Calculated properties

When Zr2Si3Ge (Amm2) is calculated with r²SCAN, the N(E) within ~0.2 eV of EF is 0.229 states/eV per atom.
When Hf4Nb4Mo (I4/mmm) (+2.4% uniaxial strain parallel to [100]) is calculated with DFT-LDA, the N(E) within ~0.2 eV of EF is 1.488 states/eV per atom.
We ran SCAN on TiBi2Sb (Cmc21) (on the lattice of HfBi2Sb) and found that its N(E) within ~0.2 eV of EF is 0.569 states/eV per atom.
When Ca2Ir3Pb (R-3m) is calculated with HSE, the N(E) within ~0.2 eV of EF is 0.495 states/eV per atom.
When NiIrCu6 (P4/mmm) is calculated with LAK, the N(E) within ~0.2 eV of EF is 0.685 states/eV per atom.
When NbCo2Pb (Fm-3m) (lattice parameters set to NbCo2Sn values) is calculated with r²SCAN, the N(E) within ~0.2 eV of EF is 0.444 states/eV per atom, the Fermi-surface average of vF is 2.869 10⁵ m/s, the degree of spin polarisation around EF is 89.65 % and the highest spin magnetic moment among all atomic sites is 1.411 μ_B.
We ran GGA-PBEsol on 1T-TaS2 (P-3m1) and found that its N(E) within ~0.2 eV of EF is 0.521 states/eV per atom and its Fermi-surface average of vF is 5.126 10⁵ m/s.
When BC2V6 (R-3) (-0.5% biaxial strain parallel to (0001)) is calculated with DFT-LDA, the N(E) within ~0.2 eV of EF is 0.823 states/eV per atom.